{"compound": "cubic CuInPdY", "space_group": "F-43m, No. 216", "method": "LAK", "DOS near E_F (about ±0.2 eV) [states/eV per atom]": 0.537, "average Fermi velocity [10⁵ m/s]": 5.650}
{"compound": "tetragonal AlCaSiZn2", "space_group": "I-4m2, No. 119", "method": "r2SCAN+SOC", "DOS near E_F (about ±0.2 eV) [states/eV per atom]": 0.174}
{"compound": "Zr2Fe2Al", "space_group": "Immm", "system": "-3% uniaxial strain along [100]", "method": "LDA", "DOS near E_F (about ±0.2 eV) [states/eV per atom]": 0.784}
{"compound": "cubic Mo", "space_group": "Fd-3m, No. 227", "method": "HSE06", "DOS near E_F (about ±0.2 eV) [states/eV per atom]": 0.933}
{"compound": "tetragonal AuPdZr4", "space_group": "I422, No. 97", "system": "on the lattice of Zr4PdCu", "method": "PBEsol", "DOS near E_F (about ±0.2 eV) [states/eV per atom]": 0.981}
{"compound": "hexagonal AuCaGe", "space_group": "P63/mmc, No. 194", "method": "PBEsol", "DOS near E_F (about ±0.2 eV) [states/eV per atom]": 0.516, "orientationally averaged unscreened plasma frequency [eV]": 5.237, "free-carrier plasma energy in the ab plane [eV]": 4.472, "Drude plasma frequency for light polarized along c [eV]": 6.503, "direction-averaged resistivity scaling figure of merit (ρ_0λ) [10⁻¹⁶ Ω m²]": 12.42, "in-plane ρλ product [10⁻¹⁶ Ω m²]": 16.64}
{"compound": "tetragonal PtRh2V", "space_group": "P4/mmm, No. 123", "method": "PBEsol", "remark": "doubtful: the average over energy may be far from the value at the Fermi level itself, and can even change the other way", "DOS near E_F (about ±0.2 eV) [states/eV per atom]": 1.033}
{"compound": "Ta2AsP", "space_group": "Pmc21", "method": "HISS", "DOS near E_F (about ±0.2 eV) [states/eV per atom]": 0.286}
{"compound": "trigonal Se6TaTiZr", "space_group": "P3m1, No. 156", "system": "+1.5% biaxial strain in the (0001) plane", "method": "HSE12", "DOS near E_F (about ±0.2 eV) [states/eV per atom]": 0.282}
{"compound": "tetragonal AgCu2Zn", "space_group": "P4mm, No. 99", "method": "LDA", "remark": "doubtful: it relaxed to a cell whose proportions differ from the given one's by over 8%", "DOS near E_F (about ±0.2 eV) [states/eV per atom]": 0.265, "average Fermi velocity [10⁵ m/s]": 11.39}
{"compound": "W3Cu", "space_group": "Immm", "method": "HSE06", "DOS near E_F (about ±0.2 eV) [states/eV per atom]": 0.546, "average Fermi velocity [10⁵ m/s]": 4.591}
{"compound": "cubic BPd3Zr", "space_group": "Pm-3m, No. 221", "method": "rSCAN", "DOS near E_F (about ±0.2 eV) [states/eV per atom]": 0.890}
{"compound": "VIr2Zn", "space_group": "P4/mmm", "system": "at 8 GPa", "method": "r2SCAN", "DOS near E_F (about ±0.2 eV) [states/eV per atom]": 0.704, "average Fermi velocity [10⁵ m/s]": 5.189}
{"compound": "tetragonal TiZr2", "space_group": "I4/mmm, No. 139", "method": "HSE06", "DOS near E_F (about ±0.2 eV) [states/eV per atom]": 0.964, "average Fermi velocity [10⁵ m/s]": 3.301}
{"compound": "tetragonal AgCu2I4", "space_group": "P-42m, No. 111", "system": "+1.2% biaxial strain in the (001) plane", "method": "r2SCAN", "remark": "doubtful: the average over energy may be far from the value at the Fermi level itself, and can even change the other way", "DOS near E_F (about ±0.2 eV) [states/eV per atom]": 0.790}
{"compound": "monoclinic PbSnTe4Zn2", "space_group": "C2/m, No. 12", "method": "PBEsol", "DOS near E_F (about ±0.2 eV) [states/eV per atom]": 0.279, "Hill-averaged shear modulus G_H [GPa]": 18.75, "E_VRH [GPa]": 50.31, "Poisson's ratio ν_H in the Hill approximation": 0.342, "polycrystalline longitudinal elastic wave velocity v_l [km/s]": 3.241, "polycrystalline shear wave velocity [km/s]": 1.589}
{"compound": "Ta2W5", "space_group": "R-3m", "method": "HSE06", "DOS near E_F (about ±0.2 eV) [states/eV per atom]": 0.318}
{"compound": "hexagonal GePtTi", "space_group": "P-6m2, No. 187", "method": "HSE06", "DOS near E_F (about ±0.2 eV) [states/eV per atom]": 0.245, "average Fermi velocity [10⁵ m/s]": 2.911}
{"compound": "Sr2Pt2Al", "space_group": "Immm", "method": "PBEsol", "DOS near E_F (about ±0.2 eV) [states/eV per atom]": 0.457, "orientationally averaged unscreened plasma frequency [eV]": 4.020, "direction-averaged resistivity scaling figure of merit (ρ_0λ) [10⁻¹⁶ Ω m²]": 18.69}
{"compound": "cubic RhSr2", "space_group": "Fm-3m, No. 225", "method": "N12", "DOS near E_F (about ±0.2 eV) [states/eV per atom]": 0.948, "average Fermi velocity [10⁵ m/s]": 3.344}
{"compound": "orthorhombic GeNbTa", "space_group": "Fmmm, No. 69", "system": "on the lattice of TaNbSi", "method": "WC", "DOS near E_F (about ±0.2 eV) [states/eV per atom]": 0.691}
{"compound": "hexagonal InPtZr", "space_group": "P-62m, No. 189", "method": "r2SCAN", "DOS near E_F (about ±0.2 eV) [states/eV per atom]": 0.255, "Hill-averaged shear modulus G_H [GPa]": 67.20, "E_VRH [GPa]": 175.9, "elastic stiffness constant C11 [GPa]": 248.4, "elastic stiffness constant C12 [GPa]": 116.0, "elastic stiffness constant C13 [GPa]": 118.4}
{"compound": "hexagonal MgYZn", "space_group": "P-62m, No. 189", "method": "HSE06", "DOS near E_F (about ±0.2 eV) [states/eV per atom]": 0.747}
{"compound": "tetragonal Ni2PtSc", "space_group": "P4/mmm, No. 123", "system": "at 10 GPa", "method": "LDA", "DOS near E_F (about ±0.2 eV) [states/eV per atom]": 1.065, "average Fermi velocity [10⁵ m/s]": 2.373, "maximum spin magnetic moment on a single atom [μ_B]": 0.036}